compound; system; method; remark; result
hydroxylated hexagonal La2O3(0001), with 10.0 OH per nm²; "C atom (in C2H5Zn; bonded to 2 H, C and Zn) of the adsorbed product of the step O-H* + ZnEt2 → O-ZnEt* + C2H6, coverage 0.83 per nm²"; r2SCAN ΔSCF on r2SCAN+rVV10 geometries; "not checked against measurements; one of several forms of this termination; the surface is metastable, as it has a lower form; the product may have lower forms"; initial-state C 1s CLS relative to C bonded to 2 H, C and Zn in gas-phase DEZn -1.12 eV
bare Mo(110); "C atom (bonded to H, 2 C and Ru; one of 3 alike) of intact adsorbed (benzene)(1,3-cyclohexadiene)ruthenium, coverage 0.89 per nm²"; r2SCAN ΔSCF on r2SCAN+rVV10 geometries; "not checked against measurements; partly dissociated, with a bond stretched by over 18%"; initial-state part of the C 1s shift (relative to C bonded to H, 2 C and Ru in gaseous Ru(C6H6)(chd), a weighted mean over 8 such atoms, after adding the adsorbate-free surface's work function) 1.73 eV